DFT results

We ran r2SCAN meta-GGA on the neutral O(i) defect in Ga3In3P4As2 (Pmm2) (24-atom supercell, referenced to the pure elements) and found that its formation energy is -1.7 eV.
We ran MACE-MPA-0 (machine-learned potential) on Na3Ba3SbBi2 (P-62m) and found that its bulk modulus is 23 GPa.
We ran DFT-LDA on the neutral V(O) defect in CuY3O (Cmcm) (30-atom supercell, referenced to the pure elements) (remark: doubtful: it includes the strain energy of another functional's geometry) and found that its formation energy is 6.6 eV.
When a (110) thin film of ZnCdS2 (thickness ≈ 10 Å, indexed as {21-30} in the underlying hexagonal cell, Te substituted for the outermost S) is calculated with HISS, the calculated band gap is 2.6 eV.
We ran DFT (PBEsol) on the Au(Hg) defect (site 1 of 2) in Hg2Cd3MgS6 (Cm) (1/6 substitution) and found that its substitution energy is 1.4 eV.
We ran DFT-LDA on a (0001) thin film of Ga2Mn2Si (ca. 10 Å thick, in the ordered crystal's own setting, outermost Ga sites occupied by In) and found that its work function is 4.6 eV.
We ran MS-B86bl on neutral vanadium on the W site in SnVW2S8 (Imm2) (24-atom supercell, referenced to the pure elements) (remark: doubtful: it includes the strain energy of another functional's geometry) and found that its formation energy is -0.3 eV.
We ran MACE-MPA-0 (machine-learned potential) on Bi2NiRuTi2 (I-42d) and found that its volume is 20 Å³ per atom.
When AgCuC8N6 (Cm) is calculated with HSE06+D3, the density is 2.374 g/cm³, the mean distance to the nearest neighbour is 1.296 Å, the lattice constant a is 11.82 Å, the lattice constant b is 7.841 Å, the lattice constant c is 5.981 Å and the β of the conventional cell is 117.4 °.
When CrCu2S4 (P-42m) is calculated with HSE06 hybrid DFT, the calculated band gap is 1.1 eV.
When a (010)-oriented surface of LaBa3O4 (C2/m) (9.4 Å thin film) is calculated with DFT-LDA, the density of states within about 0.2 eV of the Fermi level is 0.372 states/eV per atom.
When ZnMgO2 (P-6m2) is calculated with DFT (PBEsol), the mean electronic relative permittivity is 3.925 and the long-wavelength refractive index (mean over directions) is 1.981.
When a (100)-oriented surface of Ni2KSb2P2 (Immm) (12.6 Å thin film) is calculated with DFT-LDA (remark: doubtful: it includes the strain energy of another functional's geometry), the surface energy is 1.0 J/m².
When the (010) surface of BaCF (C2/m) (6.5 Å film) is calculated with r2SCAN+rVV10, the surface energy is 0.7 J/m².
When Ru4RhNi (P3m1) is calculated with HISS, the density of states within about 0.2 eV of the Fermi level is 0.679 states/eV per atom.
We ran SOGGA on a (100)-oriented surface of Au2Pd5V (I4/mmm) (9.8 Å thin film) and found that its density of states within about 0.2 eV of the Fermi level is 0.854 states/eV per atom, its spin polarisation near the Fermi level is 33.67 % and its largest spin moment on one atom is 1.172 μB.
We ran SOGGA11 on SnZn2S4 (P-42m) and found that its volume is 25 Å³ per atom.
When a (100)-oriented surface of AuScBa (P4/nmm) (14.5 Å thin film) is calculated with DFT (PBEsol), the density of states within about 0.2 eV of the Fermi level is 1.491 states/eV per atom.
We ran r2SCAN meta-GGA on PtPdCs4Te4 (C2/m) and found that its mean electron effective mass is 0.71 electron masses.
When TaNb5B8 (C2) is calculated with DFT (PBEsol), the volume is 10 Å³ per atom.
We ran r2SCAN meta-GGA on the O(N) defect in GaInNSb (Pmn21) (1/8 substitution) and found that its density of states within about 0.4 eV of the Fermi level is 0.195 states/eV per atom.
When the Sn(In) defect (4-fold site) in In2Te3 (P1) (1/14 substitution) is calculated with rMS-RPBEl (remark: doubtful: it includes the strain energy of another functional's geometry), the substitution energy is 0.6 eV.
When a (010)-oriented surface of Zn3BeSeTe3 (Cm) (8.3 Å thin film) is calculated with PBEsol+D3(BJ) (remark: doubtful: it includes the strain energy of another functional's geometry), the surface energy is 0.6 J/m².
We ran rev-vdW-DF2 on Co4TiZr7 (C2/m) (dopants close together) (remark: doubtful: it includes the strain energy of another functional's geometry) and found that its interaction energy of the pair (negative for attraction) is -0.055 eV.
We ran r2SCAN meta-GGA on the Pb(Sb) defect in Zn2Ni9Sb (P4/mmm) (1/4 substitution) and found that its density of states within about 0.4 eV of the Fermi level is 0.761 states/eV per atom, its spin polarisation near the Fermi level is -48.96 %, its net spin moment of the cell is 12.21 μB and its largest spin moment on one atom is 0.556 μB.
We ran DD-r2SCANH on Zn2NI (Pnma) and found that its calculated widest gap near the Fermi level is 3.333 eV and its calculated gap between filled and empty levels is 3.333 eV.
When a (100)-oriented surface of Zr2Sc6O (C2/m) (17.4 Å thin film) is calculated with DFT-LDA, the work function is 3.5 eV.
When Bi2AuAgSr2 (P-4m2) is calculated with r2SCAN meta-GGA, the density of states within about 0.4 eV of the Fermi level is 0.096 states/eV per atom, the shear modulus (Hill average) is 18.29 GPa, the Young's modulus (Hill average) is 48.42 GPa, the energy of mixing from SrAuBi and SrAgBi in the F-43m structure is 2.869 meV/atom, the Poisson's ratio (Hill average) is 0.324 and the longitudinal speed of sound in a polycrystal is 2.933 km/s.
When the Sb(Ge) defect in KGeH3 (Pm) (1/6 substitution) is calculated with optB86b-vdW, the net spin moment of the cell is 0.998 μB and the largest spin moment on one atom is 0.136 μB.
When a (001)-oriented surface of LaSbO4 (C2/c) (4.1 Å thin film) is calculated with DFT (PBEsol), the surface energy is 0.7 J/m².
When the neutral V(Ti) defect (site 1 of 2) in Ti2ZrHfSi8 (Pmm2) (48-atom supercell) is calculated with DFT (PBEsol), the density of states within about 0.4 eV of the Fermi level is 0.257 states/eV per atom.
We ran optPBE-vdW on Pd2CaP2 (P2/m) and found that its density of states within about 0.4 eV of the Fermi level is 0.384 states/eV per atom.